{"formula": "TiMnRhGe", "sg": "F-43m", "xc": "HSE06 hybrid DFT", "elastic modulus C44 [GPa]": 141.7, "ν (Hill average)": 0.252, "speed of sound (longitudinal, polycrystalline) [km/s]": 6.771, "aggregate shear-wave velocity V_S [km/s]": 3.901, "Debye temperature from elastic constants [K]": 548.1}
{"formula": "Mn2SiMoC4", "sg": "P3m1", "xc": "PET-OMat-S (machine-learned potential)", "elastic modulus C44 [GPa]": 29.76, "ν (Hill average)": 0.382, "speed of sound (longitudinal, polycrystalline) [km/s]": 7.393, "aggregate shear-wave velocity V_S [km/s]": 3.234, "Debye temperature from elastic constants [K]": 487.8}
{"formula": "Zr2In", "sg": "I4/mmm", "xc": "PET-OMAD-S (machine-learned potential)", "elastic modulus C44 [GPa]": 55.87, "ν (Hill average)": 0.345, "speed of sound (longitudinal, polycrystalline) [km/s]": 4.246, "aggregate shear-wave velocity V_S [km/s]": 2.065, "Debye temperature from elastic constants [K]": 247.1}
{"formula": "Pb5S4Te", "sg": "P3m1", "xc": "DFT (PBEsol)", "elastic modulus C44 [GPa]": 6.96}
{"formula": "TiNb2Mo", "sg": "F-43m", "xc": "DFT (PBEsol)", "elastic modulus C44 [GPa]": 23.59, "Drude ħω_p (rms average over x, y and z) [eV]": 7.674, "direction-averaged resistivity scaling figure of merit (ρ_0λ) [10⁻¹⁶ Ω m²]": 4.485, "ν (Hill average)": 0.412, "speed of sound (longitudinal, polycrystalline) [km/s]": 5.273, "aggregate shear-wave velocity V_S [km/s]": 2.041}
{"formula": "LaMo2Si2C", "sg": "P4/mmm", "xc": "PET-OMAD-S (machine-learned potential)", "elastic modulus C44 [GPa]": 80.08, "ν (Hill average)": 0.262, "speed of sound (longitudinal, polycrystalline) [km/s]": 6.364, "aggregate shear-wave velocity V_S [km/s]": 3.614, "Debye temperature from elastic constants [K]": 474.7}
{"formula": "Ta5NbC6", "sg": "P-62m", "xc": "PET-OMAD-S (machine-learned potential)", "elastic modulus C44 [GPa]": 140.9, "maximum phonon frequency at Γ (simulation cell) [cm^-1]": 776.3, "ν (Hill average)": 0.298, "speed of sound (longitudinal, polycrystalline) [km/s]": 6.027, "aggregate shear-wave velocity V_S [km/s]": 3.231, "Debye temperature from elastic constants [K]": 469.6}
{"formula": "La3CoAl3Si2", "sg": "P-62m", "xc": "PET-OMat-S (machine-learned potential)", "elastic modulus C44 [GPa]": 72.91, "ν (Hill average)": 0.242, "speed of sound (longitudinal, polycrystalline) [km/s]": 5.111, "aggregate shear-wave velocity V_S [km/s]": 2.982, "Debye temperature from elastic constants [K]": 354.5}
{"formula": "Sc4PdAg3", "sg": "P4/mmm", "xc": "MACE-MPA-0 (machine-learned potential)", "elastic modulus C44 [GPa]": 38.60, "ν (Hill average)": 0.319, "speed of sound (longitudinal, polycrystalline) [km/s]": 4.264, "aggregate shear-wave velocity V_S [km/s]": 2.201, "Debye temperature from elastic constants [K]": 270.9}
{"formula": "Sc2SbS", "sg": "R-3m", "xc": "PET-OMat-S (machine-learned potential)", "elastic modulus C44 [GPa]": 61.51, "ν (Hill average)": 0.260, "speed of sound (longitudinal, polycrystalline) [km/s]": 5.287, "aggregate shear-wave velocity V_S [km/s]": 3.013, "Debye temperature from elastic constants [K]": 359.3}
{"formula": "Ti3IrCo2", "sg": "P4/mmm", "xc": "PET-OMat-S (machine-learned potential)", "elastic modulus C44 [GPa]": 69.73, "ν (Hill average)": 0.357, "speed of sound (longitudinal, polycrystalline) [km/s]": 5.125, "aggregate shear-wave velocity V_S [km/s]": 2.415, "Debye temperature from elastic constants [K]": 336.5}
{"formula": "Cd2Be3S2Te3", "sg": "R3m", "xc": "PET-OMAD-S+D3(BJ) (machine-learned potential)", "elastic modulus C44 [GPa]": 20.62, "ν (Hill average)": 0.330, "speed of sound (longitudinal, polycrystalline) [km/s]": 4.178, "aggregate shear-wave velocity V_S [km/s]": 2.103, "Debye temperature from elastic constants [K]": 249.5}
{"formula": "AlPdNiIn", "sg": "F-43m", "xc": "HSE06 hybrid DFT", "elastic modulus C44 [GPa]": 41.40, "ν (Hill average)": 0.400, "speed of sound (longitudinal, polycrystalline) [km/s]": 4.696, "aggregate shear-wave velocity V_S [km/s]": 1.920, "Debye temperature from elastic constants [K]": 263.4}
{"formula": "BaCa2LaAu", "sg": "P4/mmm", "xc": "MACE-MPA-0 (machine-learned potential)", "elastic modulus C44 [GPa]": 8.50, "ν (Hill average)": 0.299, "speed of sound (longitudinal, polycrystalline) [km/s]": 2.882, "aggregate shear-wave velocity V_S [km/s]": 1.542, "Debye temperature from elastic constants [K]": 148.4}
{"formula": "V3Ta2NbC6", "sg": "P4mm", "xc": "SevenNet-0 (machine-learned potential)", "elastic modulus C44 [GPa]": 61.28, "ν (Hill average)": 0.366, "speed of sound (longitudinal, polycrystalline) [km/s]": 6.967, "aggregate shear-wave velocity V_S [km/s]": 3.204, "Debye temperature from elastic constants [K]": 494.9}
{"formula": "BaPd3Ga2", "sg": "P6/mmm", "xc": "MACE-MPA-0 (machine-learned potential)", "elastic modulus C44 [GPa]": 38.04, "ν (Hill average)": 0.299, "speed of sound (longitudinal, polycrystalline) [km/s]": 3.820, "aggregate shear-wave velocity V_S [km/s]": 2.045, "Debye temperature from elastic constants [K]": 251.0}
{"formula": "WMoPt2", "sg": "P4/mmm", "xc": "PET-OMat-S (machine-learned potential)", "elastic modulus C44 [GPa]": 174.2, "ν (Hill average)": 0.281, "speed of sound (longitudinal, polycrystalline) [km/s]": 5.030, "aggregate shear-wave velocity V_S [km/s]": 2.774, "Debye temperature from elastic constants [K]": 369.3}
{"formula": "Sr2CaO3", "sg": "P-3m1", "xc": "PET-OMAD-S (machine-learned potential)", "elastic modulus C44 [GPa]": 64.49, "ν (Hill average)": 0.239, "speed of sound (longitudinal, polycrystalline) [km/s]": 6.150, "aggregate shear-wave velocity V_S [km/s]": 3.603, "Debye temperature from elastic constants [K]": 475.1}
{"formula": "HfNb2Mo3N6", "sg": "P312", "xc": "MACE-MPA-0 (machine-learned potential)", "elastic modulus C44 [GPa]": 145.0, "ν (Hill average)": 0.331, "speed of sound (longitudinal, polycrystalline) [km/s]": 7.396, "aggregate shear-wave velocity V_S [km/s]": 3.715, "Debye temperature from elastic constants [K]": 562.2}
{"formula": "ScHfC2", "sg": "P63/mmc", "xc": "MACE-MPA-0 (machine-learned potential)", "elastic modulus C44 [GPa]": 97.62, "ν (Hill average)": 0.266, "speed of sound (longitudinal, polycrystalline) [km/s]": 6.661, "aggregate shear-wave velocity V_S [km/s]": 3.759, "Debye temperature from elastic constants [K]": 531.8}
{"formula": "Ti4PdAg3", "sg": "P4/mmm", "xc": "MACE-MPA-0 (machine-learned potential)", "elastic modulus C44 [GPa]": 69.85, "ν (Hill average)": 0.363, "speed of sound (longitudinal, polycrystalline) [km/s]": 4.741, "aggregate shear-wave velocity V_S [km/s]": 2.198, "Debye temperature from elastic constants [K]": 287.9}
{"formula": "Ta5NbN6", "sg": "P-6", "xc": "PET-OMAD-S (machine-learned potential)", "elastic modulus C44 [GPa]": 198.4, "ν (Hill average)": 0.251, "speed of sound (longitudinal, polycrystalline) [km/s]": 6.263, "aggregate shear-wave velocity V_S [km/s]": 3.612, "Debye temperature from elastic constants [K]": 532.7}
{"formula": "Au3TeSe3Br", "sg": "R3m", "xc": "PET-OMat-S (machine-learned potential)", "elastic modulus C44 [GPa]": 3.38, "maximum phonon frequency at Γ (simulation cell) [cm^-1]": 219.5, "ν (Hill average)": 0.284}
{"formula": "AgCuAl4", "sg": "P3m1", "xc": "EAM (force field)", "elastic modulus C44 [GPa]": 30.05, "ν (Hill average)": 0.348, "speed of sound (longitudinal, polycrystalline) [km/s]": 5.345, "aggregate shear-wave velocity V_S [km/s]": 2.583, "Debye temperature from elastic constants [K]": 343.2}